DFT results

1. MgZnO2 (space group Cm), +3% uniaxial strain along [001]: SevenNet-0 (machine-learned potential) energy relative to the unstrained cell 3.999 meV/atom, uniaxial stress, positive in tension 3.539 GPa
2. CdHgS2 (space group P3m1), -0.75% (0001) biaxial strain: PET-OMAD-S (machine-learned potential) energy relative to the unstrained cell 0.833 meV/atom, mean in-plane stress, positive in tension -0.714 GPa